With PBEsol, we obtain for heptascandium decachloride (Sc7Cl10) [#12] (-1% biaxial strain in the (001) plane) a near-Fermi-level density of states (DOS, window half-width ≈ 0.4 eV) of 0.558 states/eV per atom, an E_strain of 0.814 meV/atom and a mean biaxial stress (tension positive) of -0.581 GPa.
Calculations on ZrTa2MoSi8 [#21] with WC yield a near-Fermi-level density of states (DOS, window half-width ≈ 0.4 eV) of 0.367 states/eV per atom.
Calculations on VFeNiSi [#119] with PBE yield a near-Fermi-level density of states (DOS, window half-width ≈ 0.4 eV) of 0.996 states/eV per atom and a maximum site-projected spin moment of 1.173 μB.
Calculations on TiMoAl2 [Amm2] with PBEsol yield a near-Fermi-level density of states (DOS, window half-width ≈ 0.4 eV) of 0.770 states/eV per atom.
With LDA, we obtain for NbW3Se4Te4 [#6] (remark: doubtful) a near-Fermi-level density of states (DOS, window half-width ≈ 0.4 eV) of 0.317 states/eV per atom.
With PBEsol, we obtain for InHgO [#67] a near-Fermi-level density of states (DOS, window half-width ≈ 0.4 eV) of 0.416 states/eV per atom.
Calculations on Hf2ZrVTe8 [#164] with LDA yield a near-Fermi-level density of states (DOS, window half-width ≈ 0.4 eV) of 0.487 states/eV per atom, a spin polarization near the Fermi level of 28.65 % and a maximum site-projected spin moment of 1.263 μB.
Calculations on Ga4Al2N3Sb3 [#8] with rSCAN (remark: doubtful) yield a near-Fermi-level density of states (DOS, window half-width ≈ 0.4 eV) of 0.220 states/eV per atom.